DFT results

Task: estimate the PET-OMat-S (machine-learned potential) result for Ni4HgCa (F-43m).
Answer: longitudinal sound speed in the polycrystalline material 4.480 km s⁻¹, vt (polycrystal) 2.358 km s⁻¹ and elastic Debye temperature θD 321.3 K